Simulation summary

| Formula | Space group | System | Theory | Remark | Result |
|---|---|---|---|---|---|
| reaction Al(EtCp)Cl2* → AlCl2* + (EtCp)* on Al-terminated RuAl(100) | - | - | r2SCAN+rVV10//rev-vdW-DF2 | this method puts whole depositions too far uphill | energy of reaction with all species adsorbed separately 0.41 eV |
| a parallel bilayer of WSe2 sliding from AbA BcB to AbA CaC stacking | - | under a vertical pressure of 0.5 GPa, sites lettered from the bottom, anions in capitals | HSE06-D3(BJ) on r2SCAN+rVV10 geometries | not checked against measurements | change in the potential step ΔV = V(vacuum above) − V(vacuum below) 102.9 mV; switchable out-of-plane polarization P_2D (half the absolute change in dipole per area) 0.455 pC/m |
| wurtzite AlN co-doped with Mg (16.7% of cation sites) and Hf (16.7% of cation sites) | - | (0001) film, +3% biaxial strain, one Al$_{32}$Mg$_{8}$Hf$_{8}$N$_{48}$ SQS | GGA-PBEsol | the same calculation in r2SCAN+rVV10 missed its lab check | high-frequency dielectric constant perpendicular to the c axis 5.27; ε$_{∞}$,∥ 5.66 |
| a parallel bilayer of MoS2 midway between AbA BcB and AbA CaC stacking | - | sites lettered from the bottom, anions in capitals | HSE06-D3(BJ) on r2SCAN+rVV10 geometries | not checked against measurements; sensitive to the layer spacing, which this method didn't relax | total energy referenced to the AbA BcB-stacked structure 24.96 meV per unit cell |
| reaction H2* → 2 H* on Si-terminated tetragonal MoSi2(112) precovered with 14.5 O per nm² | - | A = 1.24 nm² | RPBE//rev-vdW-DF2 | the layer has a lower arrangement that the search missed; the surface itself rearranges; may include a further rebuilding of the surface | transition-state energy relative to the gas-phase reactant 1.41 eV |
| cubic TiN (201) | Fm$\bar{3}$m | off-cut from (100), not reconstructed | LDA on rescaled PBEsol geometries | not checked against measurements | surface energy γ 2.55 J/m² |
| non-crystalline TiO$_{2}$ with 4.1 surface OH groups per square nanometer | - | tetrakis(dimethylamido)hafnium adsorbed on a full inhibitor layer of butanethiol (bound by BuSH + OH* → C4H9S* + H2O; 2.7 per nm²), less one molecule per cell,, supercell area of 1.46 nm² | optB88-vdW//r2SCAN+rVV10 | not checked against measurements; one patch of a glass that a learned potential made | energy of molecular adsorption, with negative values meaning bound -2.02 eV |
| homogeneous gas reaction in which NiCl$_{2}$ oxidatively adds H$_{2}$O to afford NiH(OH)Cl$_{2}$ | - | - | ωB97X-D3(BJ) | spin-contaminated; a species has a lower, rearranged form | entropy of reaction at 298 K and 1 bar -126.5 J/(mol K); vibrational zero-point term in Δ$_{r}$H -3.2 kJ mol⁻¹ |